Crystal	Symmetry	Case	Theory	Elastic strain energy [meV/atom]	Mean biaxial stress (tension positive) [GPa]
cubic magnesium zinc scandium selenide (MgZnSc4Se8)	F-43m, #216	+1% biaxial strain in the (001) plane, other dimensions held	MACE-MPA-0 (machine-learned potential)	1.872	1.184